DFT results

Crystal; Space group; System; Functional; Cell volume per atom [A^3/atom]
ordered ScAs0.75P0.25; Pm-3m, no. 221; -; r2SCAN meta-GGA; 20.2
Ba1 Ir1 O6 Rh1; P-31m, no. 162; -; DFT (PBEsol); 14.7
Hf1 O4 Sn1; Cmmm, no. 65; -; r2SCAN meta-GGA; 12.3
Ge2 Rb2 Se5; P2_1/c, no. 14; -; r2SCAN meta-GGA; 35.3
1T-hafnium disulfide; -; -; rev-vdW-DF2; 22.0
C3 Si1 Zr8; R-3m, no. 166; -; PET-MAD-S 1.6 (machine-learned potential); 19.1
Ge1 Hf1 O7 Sr3; I4mm, no. 107; -; DFT (PBEsol); 13.4
C1 Ge1 Si4; Imm2, no. 44; under uniaxial strain of +1.6% in the [010] direction; r2SCAN meta-GGA; 17.1